1. reaction SiH3Cl* → SiH3* + Cl* on Si-terminated C54-TiSi2(111) precovered with 3.9 (Cp) per nm², A = 1.82 nm²: harmonic transition-state theory on optB88-vdW//rev-vdW-DF2 (remark: the same calculation in rev-vdW-DF2 missed its lab check on clean surfaces' barriers; the layer has a lower arrangement that the search missed; the surface itself rearranges; DFT didn't follow the whole path) decadic logarithm of the forward rate coefficient in s⁻¹ at 200 °C -0.5, decadic logarithm of the forward rate coefficient in s⁻¹ at 300 °C 1.5, decadic logarithm of the forward rate coefficient in s⁻¹ at 400 °C 2.9, log10 of the reactive sticking coefficient at 300 °C, neglecting site blocking by the layer -9.8
2. wurtzite ZnO with Na on 4.17% of the cation sites and In on 4.17% of the cation sites, stress-free, one quasi-random Zn44Na2In2O48 cell, uniform polarization reversal through the layered hexagonal structure: DFT-r2SCAN (remark: the same calculation in r2SCAN+rVV10 missed its lab check; real films switch at far lower fields) intrinsic coercive field from max. dE/dP along the path, forward switching 15.4 MV/cm, theoretical intrinsic coercivity from the steepest slope of the polarization-reversal path, backward 15.0 MV/cm